DFT results

At the PBEsol level, InVO4 [Cmcm] (+1.6% uniaxial strain along [100]) shows a minimum optical phonon frequency ω_min at the Γ point (imaginary modes negative) of 101.5 1/cm, an average high-frequency dielectric constant of 4.183 and a directionally averaged long-wavelength refractive index of 2.045.
At the r2SCAN level, MgZn2Te3 [P31m, #157] shows a minimum optical phonon frequency ω_min at the Γ point (imaginary modes negative) of 41.74 1/cm, an average lattice thermal conductivity at 300 K of 8.983 W/(m·K), a 300 K lattice thermal conductivity (LTC) transverse to the c axis of 8.756 W/(m·K), a κL along the c axis at 300 K of 9.437 W/(m·K) and a directionally averaged lattice thermal conductivity at 300 K without isotope scattering of 9.240 W/(m·K).
At the PBEsol level, Bi2S3 [P2_1/m, #11] shows a minimum optical phonon frequency ω_min at the Γ point (imaginary modes negative) of 40.04 1/cm.
According to r2SCAN, rutile SnO2 [P42/mnm] (+3.6% shear strain between [001] and [110]) has a minimum optical phonon frequency ω_min at the Γ point (imaginary modes negative) of 118.7 1/cm.
According to PBEsol, Cd2MgSeTe2 [C2] has a minimum optical phonon frequency ω_min at the Γ point (imaginary modes negative) of 24.71 1/cm, an average lattice thermal conductivity at 300 K of 1.015 W/(m·K) and a directionally averaged lattice thermal conductivity at 300 K without isotope scattering of 1.019 W/(m·K).
At the HSE06 level, KLa2NbO6 [C2/m, #12] (+1.5% (010) biaxial strain) shows a minimum optical phonon frequency ω_min at the Γ point (imaginary modes negative) of 86.49 1/cm.
At the PBEsol level, RhCu2Al [F-43m, #216] shows a minimum optical phonon frequency ω_min at the Γ point (imaginary modes negative) of 161.8 1/cm.
According to r2SCAN, CsCl-type MnPd (+1% (110) biaxial strain) (remark: not the ground state) has a minimum optical phonon frequency ω_min at the Γ point (imaginary modes negative) of 191.3 1/cm.